Simulation summary

According to r²SCAN+SOC, Ra₂SrS₃ (No. 164) has a r2SCAN gap with the coupling of 2.66 eV. At the r²SCAN level, Sc4NiRu3 (P4/mmm) shows a bulk modulus of 142 GPa. According to r²SCAN+rVV10 shifted to the HSE06 gap, AgIn₅Te₄Se₄ (No. 111) has a refractive index at long wavelengths of 2.90, an electronic permittivity of 8.39, a refractive index at 589 nm of 3.23, a birefringence at long wavelengths of 0.035, a birefringence at 589 nm of 0.181 and an onset of direct absorption at 1 per μm of 0.94 eV. According to r²SCAN, AgAuZnAl (No. 216) has a states at the Fermi level per eV per atom of its element (Ag 4d) of 0.032, a states at the Fermi level per eV per atom of its element (Au 5d) of 0.047, a states at the Fermi level per eV per atom of its element (Zn 3d) of 0.005 and a states at the Fermi level per eV per atom of its element (Al 3p) of 0.28. According to r²SCAN, La₂Ga₆Sn (No. 164) has a permittivity at 633 nm (ε1) of -11 and a permittivity at 633 nm (ε2) of 29. According to r²SCAN, Sr₂CuO₂(CO₃) (No. 87) has a field gradient Vzz (Cu) of -5.65 ×10²¹ V/m², a field gradient's asymmetry (Cu) of 0.02, a quadrupole coupling size (Cu) of 30.1 MHz, a highest NQR line (Cu) of 15.0 MHz, a field gradient Vzz (C) of 3.26 ×10²¹ V/m² and a field gradient's asymmetry (C) of 0.01. According to r²SCAN, NpRh₂Ge₂ (No. 139) has an absorption of a small sphere in water (400 to 700 nm) of 16 μm²/μm³ and an absorption of a small sphere in water (700 to 1350 nm) of 6.4 μm²/μm³. At the r²SCAN+U level, PuSbO₅ (No. 15) shows a net moment of 0.00 μB per atom. At the r²SCAN+rVV10 level, Ac₄BiTe₃ (No. 139) shows a nearest neighbours (Bi–Ac) of 3.35 Å and a nearest neighbours (Ac–Te) of 3.36 Å. According to r²SCAN+rVV10, NaTlPu₂Cl₈ (No. 10) has an energy of formation of -2.16 eV per atom. At the r²SCAN+rVV10 level, SrPb₂Br₆ (No. 166) shows an electron mass (in the ab plane) of 0.36 m_e and an electron mass (along c) of 10 m_e. At the r²SCAN level, SrPt₂SnGe (No. 129) shows a computed band gap with spin-orbit coupling of 0.00 eV.